First-principles data

At the r2SCAN level, PdMgNa2H6 [Fm-3m, No. 225] shows a volume of 10.4 A^3/atom.
At the PBE level, Ti2ScB2N2 [R-3m, No. 166] shows a compression modulus of 243 GPa.
According to HSE06, YBS3 [Pna21, No. 33] has a formation energy from the elements of -1.36 eV atom⁻¹.
According to r²SCAN+U+rVV10, orthorhombic perovskite sodium trifluoromanganate has a maximum local magnetic moment of 4.24 μ_B, a magnetisation μ0M of 0.00 T and a min(E_non-FM) − EFM of -23 meV per magnetic atom.
At the r2SCAN level, Li2RbSb [Fm-3m, No. 225] shows a net magnetic moment μ of 0.00 μB per atom.
At the r2SCAN level, RbFe2SeS2 [Cmcm] shows a volume of 25.2 A^3/atom.
At the r2SCAN level, barium titanium trisulfide (BaTiS3) [R-3m, No. 166] shows a calculated density of 4.05 g cm⁻³, a decomposition energy (negative if stable) of 19 meV/atom and a cohesive energy per atom of 5.04 eV atom⁻¹.
According to r2SCAN, Si2OBr6 [P42nm, No. 102] has a calculated density of 2.82 g cm⁻³, a decomposition energy (negative if stable) of 26 meV/atom and a cohesive energy per atom of 3.48 eV atom⁻¹.